First-principles data

* N3 Sc2 Ti1 (No. 65): PBEsol (remark: doubtful) total energy with respect to the I4/mmm-ordered phase 4.657 meV atom⁻¹
* Ag1 Ti2 (No. 65): r2SCAN (remark: doubtful: it includes the strain energy of another functional's geometry) total energy with respect to the I4/mmm-ordered phase 119.5 meV atom⁻¹
* Sb1 Sc4 Te3 (No. 65): MS-B86bl (remark: doubtful: it includes the strain energy of another functional's geometry) total energy with respect to the I4/mmm-ordered phase -0.614 meV atom⁻¹
* Al1 Nb1 W2 (No. 123), P4/mmm ordering, 67% unlike pairs: HSE12s (remark: doubtful: it includes the strain energy of another functional's geometry) total energy with respect to the I4/mmm-ordered phase -95.73 meV atom⁻¹
* Ba4Rh2AgAuN2 (P4/mmm), P4/mmm order with 100% unlike pairs: r²SCAN+SOC (remark: doubtful: it includes the strain energy of another functional's geometry) total energy with respect to the I4/mmm-ordered phase 0.021 meV atom⁻¹
* Ti2TaMo5 (P42/mmc): OFR2 (remark: doubtful: it includes the strain energy of another functional's geometry) total energy with respect to the I4/mmm-ordered phase 1.536 meV atom⁻¹
* Mo1 Nb6 Ru1 (No. 47): MS-PBEl (remark: doubtful: it includes the strain energy of another functional's geometry) total energy with respect to the I4/mmm-ordered phase 2.656 meV atom⁻¹
* Cd1 Pb2 Sn1 Te4 (No. 66): LAK (remark: doubtful: it includes the strain energy of another functional's geometry) total energy with respect to the I4/mmm-ordered phase -10.62 meV atom⁻¹
* In4SiS3 (Pmmm): LDA (remark: doubtful: it includes the strain energy of another functional's geometry) total energy with respect to the I4/mmm-ordered phase 9.287 meV atom⁻¹
* Mg4Pd3Cu (Pmmm): LDA (remark: doubtful: it includes the strain energy of another functional's geometry) total energy with respect to the I4/mmm-ordered phase 0.366 meV atom⁻¹
* Fe5GaAl2 (P4/mmm): TM (remark: doubtful: it includes the strain energy of another functional's geometry) total energy with respect to the I4/mmm-ordered phase 6.312 meV atom⁻¹
* Au1 Mn1 Zr6 (No. 47): WC (remark: doubtful: it includes the strain energy of another functional's geometry) total energy with respect to the I4/mmm-ordered phase -41.51 meV atom⁻¹
* Mo5 Nb1 Ti2 (No. 131): SOGGA11 (remark: doubtful: it includes the strain energy of another functional's geometry) total energy with respect to the I4/mmm-ordered phase -0.930 meV atom⁻¹
* Al4 Fe1 Ir2 (No. 131): HSE06 (remark: doubtful: it includes the strain energy of another functional's geometry) total energy with respect to the I4/mmm-ordered phase -9.637 meV atom⁻¹
* ordered Sc₃Cu₂Al₀.₅In₀.₅ (No. 47): GAM (remark: doubtful: it includes the strain energy of another functional's geometry) total energy with respect to the I4/mmm-ordered phase -3.217 meV atom⁻¹
* Al3 Ni1 Pt1 Rh1 (No. 99): PET-OMAD-S (machine-learned potential) total energy with respect to the I4/mmm-ordered phase 8.661 meV atom⁻¹